H_O (one H on an O site) in amorphous In-Sn-Zn oxide with In:Sn:Zn = 3:1:2 (-1 charge state, H–In bond lengths 1.85 Å and 2.06 Å, shortest H···O distance 2.69 Å) was studied in r2SCAN (remark: a learned potential made the glass; this method's wavenumbers just missed their lab check), where its harmonic ν_max of H equals 1387 cm⁻¹ and its QB(H) equals -0.46 e.